First-principles data

1. cobalt monoselenide, free-standing 2D crystal, bilayer, parallel stacking, Se over Se: r2SCAN calculated band gap 0.00 eV
2. SrBaO4 in P-1, superlattice, 2/2 stacking: HSE06 (remark: doubtful: two programs disagree under PBEsol) calculated band gap 4.19 eV
3. CuZrSiP in P4/nmm: HSE06 calculated band gap 0.00 eV
4. AuCa2N in Cmcm: HSE06 calculated band gap 0.00 eV